Calculated properties

## a-In-Zn-O (cation ratio In:Zn = 1:2), Zn atom (bonded to 4 O; 3.81 Å from the defect) at interstitial H (charge -1; as a hydroxyl; nearest metals In at 2.5 Å, In at 2.6 Å, In at 2.8 Å, In at 2.9 Å and In at 3.3 Å)
DFT-r2SCAN results
remark: such values missed their lab check; a learned potential made the glass; metals trap two of the electrons, and in HSE06 such forms are almost never as stable as charge +1; includes a lasting rearrangement of the glass
⁶⁷Zn quadrupole coupling C_Q (eQV_zz/h): -22.4 MHz
η_Q: 0.68

## (110) facet of CuCl, ligand transfer Cl* + Hhfac → hfac* + HCl, which hands hfac to a top Cu atom (originally bonded to 3 Cl), lateral cell area of 1.60 nm²
HSE06-D3(BJ)//r2SCAN+rVV10 results
remark: not checked against measurements; the product has a lower form; the whole slab distorted, so it may not be the real surface
reaction energy from the separated reactants to the separated products: 1.49 eV

## β-Ga2O3 (space group C2/m), Be on Ga's site next to Ca on Ga's site, charge -1, spin 1/2, on the Ga site with 4 O at a mean 1.84 Å and the Ga site with 6 O at a mean 2.00 Å, about C1 symmetry, nucleus: Ga with 4 O at 1.84 to 1.87 Å, 2.92 Å from the atom with the most spin
r2SCAN on HSE06 geometries results
remark: the isotropic part lacks core polarization; in a test radical the isotropic part was over 25% off the all-electron value
A_iso(⁶⁹Ga): -21.0 MHz
axial hyperfine coupling constant b of ⁶⁹Ga (with A∥ = a + 2b): 0.72 MHz

## amorphous In-Ga-Zn oxide (In:Ga:Zn = 5:1:6), Zn atom (bonded to 4 O; 3.99 Å from the defect) at interstitial H (charge -1; as H on metal; nearest metals Zn at 1.6 Å, Zn at 1.9 Å, In at 2.0 Å, Zn at 2.2 Å and In at 3.4 Å)
DFT-r2SCAN results
remark: such values missed their lab check; a learned potential made the glass; usually not the lowest form at this charge
⁶⁷Zn quadrupole coupling C_Q (eQV_zz/h): -20.5 MHz
η_Q: 0.86